DFT results

Task: estimate the PBE result for ZrSiN<sub>2</sub>O (Cc).
Answer: average bond length from Zr to its 4 closest atoms 2.084 Å

Q: What does PBEsol give for Cu<sub>2</sub>HfZr<sub>3</sub> (Cm)?
A: The average bond length from Zr to its 4 closest atoms is 2.790 Å and the average bond length from Hf to its 4 closest atoms is 2.731 Å.

Task: estimate the PBEsol result for ZrTi<sub>2</sub>Si<sub>3</sub>O<sub>12</sub> (P1).
Answer: average bond length from Zr to its 4 closest atoms 1.953 Å

Task: estimate the PBEsol result for zirconium silicate (ZrSiO<sub>4</sub>) (P2).
Answer: average bond length from Zr to its 4 closest atoms 1.976 Å

Q: What does PBE give for ZrSi2N4 (Pm)?
A: The average bond length from Zr to its 4 closest atoms is 2.028 Å.

Task: estimate the PBEsol result for HfZr<sub>2</sub>Si<sub>3</sub>N<sub>8</sub> (P1).
Answer: average bond length from Zr to its 4 closest atoms 2.100 Å

Task: estimate the PBE result for HfZr3Si2N8 (Pm).
Answer: average bond length from Zr to its 4 closest atoms 2.072 Å